With B3LYP-D4/C-PCM, we obtain for the intermediate in the aqueous oxidation of the Ge-Ge bond of Ge(GeH3)(SiH3)(OH)-GeH3 (a cluster model of SiGe) by H2O2 (3 further explicit waters, etchant at 1 mol/L, multistep oxidation; at this point: adduct) a length of the Ge–Ge bond to the leaving group of 2.444 angstrom.
With B3LYP-D4/C-PCM, we obtain for the second transition state in the aqueous cleavage of the Ge-Ge bond of Ge(OH)3-GeH3 (a cluster model of germanium) by HF (3 further explicit waters, etchant at 1 mol/L, associative path; at this point: Ge-Ge breaks) a length of the Ge–Ge bond to the leaving group of 3.559 angstrom and an imaginary frequency magnitude of 66 cm⁻¹.
Calculations on the intermediate in the aqueous cleavage of the Ge-Ge bond of Ge(GeH3)3-GeH3 (a cluster model of germanium) by F⁻ (3 further explicit waters, etchant at 1 mol/L, direct path with no adduct; at this point: with the bond broken and a new group on the center) with B3LYP-D4/C-PCM yield a length of the Ge–Ge bond to the leaving group of 3.678 angstrom, a d(Ge–F) of the new bond of 1.909 angstrom and an angle between the newly formed bond and the leaving-group bond of 168 °.
With B3LYP-D4/C-PCM, we obtain for the first intermediate in the aqueous cleavage of the Ge-Ge bond of GeHF2-GeH3 (a cluster model of germanium) by HF2⁻ (3 further explicit waters, etchant at 1 mol/L, associative path; at this point: adduct) a length of the Ge–Ge bond to the leaving group of 2.438 angstrom.
Calculations on the third transition state in the aqueous cleavage of the Ge-Ge bond of Ge(GeH3)F2-GeH3 (a cluster model of germanium) by F⁻ (3 further explicit waters, etchant at 1 mol/L, associative path; at this point: Ge-Ge breaks) with B3LYP-D4/C-PCM yield a length of the Ge–Ge bond to the leaving group of 3.363 angstrom and an imaginary frequency magnitude of 68 cm⁻¹.
With B3LYP-D4/C-PCM, we obtain for the second transition state in the aqueous oxidation of the Ge-Ge bond of Ge(GeH3)(OH)2-GeH3 (a cluster model of germanium) by peracetic acid with HF (3 further explicit waters, etchant at 1 mol/L, its parts already together, multistep oxidation; at this point: 2 Ge-O bonds form, Ge-Ge breaks and O-O breaks) a length of the Ge–Ge bond to the leaving group of 2.575 angstrom, an imaginary frequency magnitude of 492 cm⁻¹, a Ge-O distance (forming bond) of 3.251 angstrom and an entering group–reaction centre–leaving group angle of 89 °.
Calculations on the first transition state in the aqueous cleavage of the Ge-Ge bond of Ge(GeH3)3-GeH3 (a cluster model of germanium) by OH⁻ (3 further explicit waters, etchant at 1 mol/L, direct path with no adduct; at this point: Ge-O forms, Ge-Ge breaks and H transfer) with B3LYP-D4/C-PCM yield a length of the Ge–Ge bond to the leaving group of 2.762 angstrom, an imaginary frequency magnitude of 62 cm⁻¹, a Ge-O distance (forming bond) of 2.106 angstrom and an entering group–reaction centre–leaving group angle of 177 °.
With B3LYP-D4/C-PCM, we obtain for the first transition state in the aqueous cleavage of the Ge-Ge bond of Ge(GeH3)(OH)2-GeH3 (a cluster model of germanium) by HCl (3 further explicit waters, etchant at 1 mol/L, its parts already together, direct path with no adduct; at this point: Ge-Cl forms and Ge-Ge breaks) a length of the Ge–Ge bond to the leaving group of 3.422 angstrom, an imaginary frequency magnitude of 31 cm⁻¹, a Ge-Cl distance (forming bond) of 2.219 angstrom and an entering group–reaction centre–leaving group angle of 167 °.
With B3LYP-D4/C-PCM, we obtain for aqueous GeH2F-GeH3 (before any attack on the bond shown by the dash) a length of the Ge–Ge bond to the leaving group of 2.436 angstrom.
Calculations on the second transition state in the aqueous cleavage of the Ge-Ge bond of Ge(OH)3-GeH3 (a cluster model of germanium) by HF2⁻ (3 further explicit waters, etchant at 1 mol/L, associative path; at this point: Ge-Ge breaks) with B3LYP-D4/C-PCM yield a length of the Ge–Ge bond to the leaving group of 3.455 angstrom and an imaginary frequency magnitude of 86 cm⁻¹.
Calculations on the third intermediate in the aqueous cleavage of the Ge-Ge bond of GeHF2-GeH3 (a cluster model of germanium) by F⁻ (3 further explicit waters, etchant at 1 mol/L, associative path; at this point: with the bond broken and a new group on the center) with B3LYP-D4/C-PCM yield a length of the Ge–Ge bond to the leaving group of 4.439 angstrom, a d(Ge–O) of the new bond of 2.008 angstrom and an angle between the newly formed bond and the leaving-group bond of 43 °.
Calculations on the first transition state in the aqueous cleavage of the Ge-Ge bond of Ge(GeH3)(OH)2-GeH3 (a cluster model of germanium) by water (helped by HF) (3 further explicit waters, etchant at 1 mol/L, direct path with no adduct; at this point: Ge-O forms, Ge-Ge breaks and 3 H transfers) with B3LYP-D4/C-PCM yield a length of the Ge–Ge bond to the leaving group of 3.365 angstrom, an imaginary frequency magnitude of 80 cm⁻¹, a Ge-O distance (forming bond) of 1.832 angstrom and an entering group–reaction centre–leaving group angle of 167 °.
With B3LYP-D4/C-PCM, we obtain for the transition state in the aqueous oxidation of the Ge-Ge bond of GeH2(OH)-GeH3 (a cluster model of germanium) by HO2⁻ (3 further explicit waters, etchant at 1 mol/L, one-step oxidation; at this point: 2 Ge-O bonds form, Ge-Ge breaks, O-O breaks and H transfer) a length of the Ge–Ge bond to the leaving group of 2.634 angstrom, an imaginary frequency magnitude of 489 cm⁻¹, a Ge-O distance (forming bond) of 1.900 angstrom and an entering group–reaction centre–leaving group angle of 66 °.
With B3LYP-D4/C-PCM, we obtain for the first transition state in the aqueous cleavage of the Ge-Ge bond of Ge(GeH3)(OH)2-GeH3 (a cluster model of germanium) by water (helped by NH3) (3 further explicit waters, etchant at 1 mol/L, associative path; at this point: Ge-O forms and H transfer) a length of the Ge–Ge bond to the leaving group of 2.443 angstrom, an imaginary frequency magnitude of 911 cm⁻¹, a Ge-O distance (forming bond) of 2.184 angstrom and an entering group–reaction centre–leaving group angle of 86 °.
With B3LYP-D4/C-PCM, we obtain for the third intermediate in the aqueous cleavage of the Ge-Ge bond of GeF3-GeH3 (a cluster model of germanium) by F⁻ (3 further explicit waters, etchant at 1 mol/L, associative path; at this point: with the bond broken and a new group on the center) a length of the Ge–Ge bond to the leaving group of 4.471 angstrom, a d(Ge–O) of the new bond of 1.784 angstrom and an angle between the newly formed bond and the leaving-group bond of 39 °.
Calculations on the second intermediate in the aqueous cleavage of the Ge-Ge bond of Ge(GeH3)(OH)2-GeH3 (a cluster model of germanium) by NH2O⁻ (3 further explicit waters, etchant at 1 mol/L, associative path; at this point: with the bond broken and a new group on the center) with B3LYP-D4/C-PCM yield a length of the Ge–Ge bond to the leaving group of 4.225 angstrom.